{"formula": "Lu(OH)3 (lutetium hydroxide)", "sg": "P63", "xc": "r²SCAN+D4", "volume [Å³ per atom]": 9.5}
{"formula": "Li4Y2GaSi", "sg": "Pmma", "xc": "DFT-PBE", "net magnetic moment [μB per atom]": 0.00}
{"formula": "Cs2TlTaS4", "sg": "I-42m", "xc": "DFT-HSE06", "theoretical band gap [eV]": 3.54}
{"formula": "L12 Pt3In", "xc": "DFT-r2SCAN", "net magnetic moment [μB per atom]": 0.00}